Computed values

Q: What does r2SCAN meta-GGA give for MgPdC (space group P-3)?
A: The formation energy is -0.42 eV atom⁻¹.